DFT results

[r2SCAN meta-GGA] tetragonal Mg3Gd5 in No. 123: plasma frequency ω_p = 2.87 eV, rms band velocity at the Fermi level = 3.72 ×10⁵ m/s, λ × ρ_0 = 23.6 ×10⁻¹⁶ Ω m², smallest intraband plasma frequency = 1.20 eV, largest principal plasma frequency = 3.41 eV, figure of merit ρλ along the optimal transport axis = 17.0 ×10⁻¹⁶ Ω m²
[r2SCAN+U] monoclinic Nb2MnO6 in No. 12: main component V_zz of the EFG tensor at Mn = -6.83 ×10²¹ V/m², manganese electric field gradient (EFG) asymmetry parameter = 0.84, Mn quadrupolar coupling constant C_Q (absolute value) = 54.5 MHz, highest Mn NQR frequency = 14.8 MHz, main component V_zz of the EFG tensor at Nb = 6.14 ×10²¹ V/m², niobium electric field gradient (EFG) asymmetry parameter = 0.70
[r2SCAN meta-GGA] tetragonal Ga4PtSr2Ge3 in No. 115: D(E_F) with spin-orbit interaction = 0.26 per eV per atom
[r2SCAN meta-GGA] Ba3CrN3 in P63/m: plasma frequency ω_p = 1.27 eV, rms band velocity at the Fermi level = 3.44 ×10⁵ m/s, λ × ρ_0 = 111 ×10⁻¹⁶ Ω m², smallest intraband plasma frequency = 0.35 eV, largest principal plasma frequency = 2.14 eV, figure of merit ρλ along the optimal transport axis = 39.1 ×10⁻¹⁶ Ω m²
[r2SCAN meta-GGA] monoclinic Sn3Li7 in No. 11: ratio of absorption cross-section to particle volume for a small sphere suspended in water at wavelengths of 400 to 700 nm = 11 μm²/μm³, ratio of absorption cross-section to particle volume for a small sphere suspended in water at wavelengths of 700 to 1350 nm = 7.0 μm²/μm³
[r2SCAN meta-GGA] orthorhombic RhLaSi2 in No. 63 (remark: metallic, and in good metals electrons carry most of the heat): electronic contribution to the thermal conductivity at 300 K (Wiedemann–Franz law) = 20 W/(m K), ratio of bulk modulus to shear modulus = 2.35, longitudinal sound velocity = 5.43 km/s, transverse speed of sound = 2.83 km/s, average sound velocity = 3.17 km/s, Debye characteristic temperature = 351 K, κ_ph,min = 0.86 W/(m K)
[r2SCAN+rVV10] orthorhombic Pu2MnKSe4 in No. 63: cell volume per atom = 27.6 Å^3/atom
[r2SCAN meta-GGA] tetragonal Zn3NiTi4 in No. 123: average Bader volume of Ti = 11.6 Å³, average Bader volume of Ni = 17.2 Å³, average Bader volume of Zn = 18.7 Å³
[r2SCAN meta-GGA] trigonal PtBiSrO6 in No. 149: main component V_zz of the EFG tensor at Sr = -4.71 ×10²¹ V/m², strontium electric field gradient (EFG) asymmetry parameter = 0.00, Sr quadrupolar coupling constant C_Q (absolute value) = 34.7 MHz, highest Sr NQR frequency = 5.79 MHz, main component V_zz of the EFG tensor at Bi = 21.2 ×10²¹ V/m², bismuth electric field gradient (EFG) asymmetry parameter = 0.00
[r2SCAN+U] trigonal V2CaRb3F9 in No. 164: main component V_zz of the EFG tensor at Ca = -0.34 ×10²¹ V/m², calcium electric field gradient (EFG) asymmetry parameter = 0.00, Ca quadrupolar coupling constant C_Q (absolute value) = 0.337 MHz, highest Ca NQR frequency = 0.072 MHz, main component V_zz of the EFG tensor at V = 0.041 ×10²¹ V/m², vanadium electric field gradient (EFG) asymmetry parameter = 0.00
[r2SCAN meta-GGA] FeRu4Ir4 in I4/mmm: plasma frequency ω_p = 5.07 eV, rms band velocity at the Fermi level = 3.81 ×10⁵ m/s, λ × ρ_0 = 8.23 ×10⁻¹⁶ Ω m², smallest intraband plasma frequency = 4.81 eV, largest principal plasma frequency = 5.56 eV, figure of merit ρλ along the optimal transport axis = 6.89 ×10⁻¹⁶ Ω m²
[r2SCAN meta-GGA] rhombohedral Hf4GaS8 in No. 166: resistivity × MFP, worst axis = 882 ×10⁻¹⁶ Ω m²
[r2SCAN meta-GGA] Au4In2SnBi in Fmmm: absorptive part of the interband relative permittivity at 3 eV = 5.5, absorptive part of the interband relative permittivity at 5 eV = 3.3
[r2SCAN meta-GGA] tetragonal SnPd3Ca2Ge4 in No. 115: wavelength of the reflectance dip = 470 nm, minimum reflectance of the dip = 45 %
[r2SCAN meta-GGA] tetragonal EuClF in No. 129: shear modulus μ = 28.0 GPa, Young's modulus E = 71.9 GPa, transverse contraction ratio = 0.29, crystal density = 5.88 g/cm3, B = 56.0 GPa, elastic anisotropy (universal index) = 0.20
[r2SCAN meta-GGA] trigonal SnIn3Cu8 in No. 156: cell volume per atom = 14.8 Å^3/atom